Simulation summary

Calculations on a (10-12) slab of copper(I) phosphate in P-3m1 (2 Cu (out of Cu2O2) termination above O, 2 O (out of Cu2O2) and Cu, from the bulk band edges) with HSE06 hybrid DFT yield a CBM depth below vacuum of 3.68 eV.

With HSE06 hybrid DFT, we obtain for a (100) slab of rubidium tetrathiomolybdate in Pnma (S termination above Rb, from the bulk band edges) a CBM depth below vacuum of 3.32 eV.

Calculations on a (010) slab of antimony phosphate in P2_1/m (O termination above SbPO2, from the bulk band edges) with r2SCAN+rVV10 yield a CBM depth below vacuum of 3.70 eV.

With r2SCAN meta-GGA, we obtain for a (11-20) slab of Ba3 C3 N3 Rh1 in P6_3/m (N (out of BaN) termination above Ba, CN, Ba (out of BaN) and BaCN, from the bulk band edges) a CBM depth below vacuum of 1.32 eV.